Computed values

| compound | space group | system | functional | remark | result |
|---|---|---|---|---|---|
| CuBiOTe | P4/nmm | -1% biaxial strain in the (100) plane | optB88-vdW | - | density of states within about 0.2 eV of the Fermi level 0.070 states/eV per atom |
| ZrTiCo$_2$Si$_4$ | Pm | - | GGA-PBEsol | - | density of states within about 0.2 eV of the Fermi level 0.505 states/eV per atom |
| MgGe$_2$SnSe$_5$ | P3m1 | - | SCAN | doubtful | density of states within about 0.2 eV of the Fermi level 0.172 states/eV per atom |
| MnPtNi | P3m1 | - | r²SCAN | not the ground state | density of states within about 0.2 eV of the Fermi level 0.531 states/eV per atom; mean Fermi velocity 5.447 10⁵ m/s; spin polarisation near the Fermi level -36.32 %; largest spin moment on one atom 3.791 μB |
| AgAu$_2$In | F$\bar{4}$3m | - | PBE+D3(BJ) | - | density of states within about 0.2 eV of the Fermi level 0.270 states/eV per atom; mean Fermi velocity 13.19 10⁵ m/s |
| Si4C3Ge | Amm2 | - | r²SCAN | - | density of states within about 0.2 eV of the Fermi level 0.093 states/eV per atom |
| NbSeTe | - | sheet | GGA-PBEsol | - | density of states within about 0.2 eV of the Fermi level 0.960 states/eV per atom |
| SrPbRhO$_4$ | I4mm | - | SCAN | - | density of states within about 0.2 eV of the Fermi level 0.498 states/eV per atom |
| Zr$_3$MoN$_4$ | Cmmm | uniaxial [010] strain of -0.75% | r²SCAN | - | density of states within about 0.2 eV of the Fermi level 0.287 states/eV per atom |
| ZrMoN$_2$ | R$\bar{3}$m | same cell size and shape as TiMoN$_2$ | GGA-PBEsol | - | density of states within about 0.2 eV of the Fermi level 0.427 states/eV per atom; mean Fermi velocity 6.256 10⁵ m/s |
| SnGeSi | Imm2 | +1.6% biaxial strain in the (100) plane, other dimensions held | GGA-PBEsol | - | density of states within about 0.2 eV of the Fermi level 0.105 states/eV per atom; energy relative to the unstrained cell 5.474 meV/atom; mean in-plane stress, positive in tension 2.232 GPa |
| MnPtNi$_2$ | Cmmm | - | LDA | not the ground state | density of states within about 0.2 eV of the Fermi level 1.001 states/eV per atom; mean Fermi velocity 2.947 10⁵ m/s; spin polarisation near the Fermi level 0.49 %; largest spin moment on one atom 3.358 μB |
| NbCrCSi | R3m | P = 6 GPa | r²SCAN | - | density of states within about 0.2 eV of the Fermi level 0.413 states/eV per atom; mean Fermi velocity 4.360 10⁵ m/s; spin polarisation near the Fermi level -7.68 %; largest spin moment on one atom 2.313 μB |
| CdO | P4/nmm | - | GGA-PBEsol | doubtful | density of states within about 0.2 eV of the Fermi level 0.131 states/eV per atom |
| SrBi3 | Pm-3m | on the lattice of CaBi3 | GGA-PBEsol | doubtful | density of states within about 0.2 eV of the Fermi level 0.466 states/eV per atom; mean Fermi velocity 9.492 10⁵ m/s |
| BaCaPb$_2$O$_6$ | P4/mmm | - | GGA-PBE | doubtful | density of states within about 0.2 eV of the Fermi level 0.114 states/eV per atom |
| YRu$_2$P$_2$ | I4/mmm | uniaxial [001] strain of +2% | LDA (VWN) | - | density of states within about 0.2 eV of the Fermi level 0.378 states/eV per atom |
| WPdGe | P$\bar{6}$2m | - | BLYP | - | density of states within about 0.2 eV of the Fermi level 0.705 states/eV per atom |
| Ti$_3$NiSi$_4$ | Pm | - | GGA-PBEsol | - | density of states within about 0.2 eV of the Fermi level 0.478 states/eV per atom |
| AgTiS$_2$ | R3m | same cell size and shape as AgZrS$_2$ | GGA-PBEsol | - | density of states within about 0.2 eV of the Fermi level 0.668 states/eV per atom; mean Fermi velocity 2.777 10⁵ m/s; spin polarisation near the Fermi level 11.61 %; largest spin moment on one atom 0.179 μB |
| VWC | Pmn2$_1$ | +1.6% [100] uniaxial strain, lateral dimensions fixed | revPBE | - | density of states within about 0.2 eV of the Fermi level 0.542 states/eV per atom |
| LuTmIn2 | Fm-3m | - | GGA-PBE | - | density of states within about 0.2 eV of the Fermi level 2.458 states/eV per atom; mean Fermi velocity 1.516 10⁵ m/s; spin polarisation near the Fermi level -75.27 %; largest spin moment on one atom 1.249 μB |
| HfAl | P$\bar{6}$m2 | uniaxial [1$\bar{1}$00] strain of -2% | MS2 | - | density of states within about 0.2 eV of the Fermi level 1.019 states/eV per atom; mean Fermi velocity 3.883 10⁵ m/s |
| Te | Pm$\bar{3}$m | P = 4 GPa | LDA | - | density of states within about 0.2 eV of the Fermi level 0.511 states/eV per atom; mean Fermi velocity 16.71 10⁵ m/s |